Computed values

Compound & Case & Method & Remark & ¹⁷O NMR quadrupolar coupling parameter C_Q [MHz] & Quadrupolar asymmetry parameter η$_Q$ \\
\hline
InGaZnO$_4$ in a low-density amorphous state at 5.53 g/cm³ & O atom (bonded to 2 Ga; 3.35 Å from the defect) at an O vacancy holding one H (charge +1; as H on metal; the missing O was bonded to 3 Ga and 1 Zn; nearest metals Ga at 2.1 Å, Zn at 2.2 Å, Ga at 2.4 Å, Ga at 2.5 Å and Ga at 3.1 Å) & DFT-r2SCAN & such values missed their lab check; a learned potential made the glass; the structure isn't a minimum in HSE06 & 5.08 & 0.86 \\